Computed values

## TlNa2As (P2_1/m), (0 1 0) facet, 4.5 Å film
LDA results
E_vac − E_VBM: 2.5 eV

## Au3Ba2Si (Pmm2)
LDA results
electronic density of states near the Fermi level (within about 0.4 eV): 0.571 states/eV per atom

## Mo7Ta (R-3m), (10-10) facet, 3.9 Å film
HSE06 results
electronic density of states near the Fermi level (within about 0.2 eV): 0.611 states/eV per atom

## BiInK2Br6 (R3), As substituting for Bi (As_Bi), 1 in 4
PBE0-1/3 results
computed widest gap in the density of states around EF: 3.255 eV
computed E_LUMO − E_HOMO: 3.255 eV

## Mn2CrSrF8 (Cmmm), (1 0 0) facet, 7.0 Å film
PBEsol results
remark: not the ground state
largest single-site spin moment (m_max): 4.278 μ_B

## AlCoMn2 (F-43m), Ge substituting for Co (Ge_Co), 1 in 8
r2SCAN+rVV10 results
remark: doubtful: the run may have ended in a false, metastable or unconverged electronic or spin state
substitution energy: 1.1 eV

## Ti2Hf3Se10 (P-3m1), N substituting for Se (N_Se) (site 3 of 5), 1 in 30
HSE06+D3(BJ) results
remark: doubtful: it includes the strain energy of another functional's geometry
substitution energy: 1.1 eV

## Al4CO4 (Cmc2_1), Nb substituting for Al (Nb_Al) (site 3 of 3), 6.25% Nb
r2SCAN results
total spin magnetic moment of the cell: 2 μ_B

## MgScZr (I4mm)
HSE06 results
remark: doubtful: it includes the strain energy of another functional's geometry
formation enthalpy: -0.1 eV per atom

## Zn2SSe (P1), neutral Zn-on-Se antisite (Zn_Se) (site 2 of 3), 36-atom cell
PBEsol results
remark: doubtful: the moment doesn't fit the electron count, so bands are partly filled on this k-mesh
total spin magnetic moment of the cell: 1.875 μ_B
largest single-site spin moment (m_max): 0.212 μ_B

## BiTl5Te4, thin film exposing the (110) face, about 9 Å thick (on the ordered crystal's own axes)
HSE12s results
computed E_gap: 1.1 eV

## Pt2Hf, thin film exposing the (101) face, about 13 Å thick ({301} on the underlying tetragonal axes), with Cu for the outermost Pt
PBEsol results
electronic density of states near the Fermi level (within about 0.2 eV): 0.457 states/eV per atom

## Ge4Te3SSe4 (P1)
rev-vdW-DF2 results
average volume per atom: 29 Å³ per atom

## Ga2ZnO4 spinel, Se substituting for Zn (Se_Zn), 1 in 4
vdW-DF-C09 results
remark: doubtful: it includes the strain energy of another functional's geometry
substitution energy: 5.2 eV

## Ir3AgLa2Ge4 (C222), Mn substituting for Ir (Mn_Ir) (4-fold site), 1 in 9
r2SCAN results
substitution energy: 0.2 eV

## ScRhPtSn (I-4m2), (100) surface, 6.3 Å film
HSE06 results
WF: 3.9 eV